* Na2NbF7 in C2/c, (001) surface: DFT-r2SCAN ionisation energy 9.42 eV
* GaInCu₂Te₄ in I4̄: AMSET without the carriers' screening of phonons (r²SCAN's bands fitted to HSE06's, with spin-orbit coupling) AMSET-calculated mobility at 900 K for a hole concentration of 10¹⁹ cm⁻³ 47 cm2/V·s
* InBiTe₂ in R3̄m, temperature: 300: Boltzmann equation in r²SCAN mean phonon Γ/ω (r2SCAN, 300 K) 4.7 %, off-diagonal share of κ_lat at 300 K with the r2SCAN meta-GGA 14.35 %
* Ta2Fe3Ga in P63/mmc, (11-20) surface: DFT-r2SCAN E_vac − E_F 4.25 eV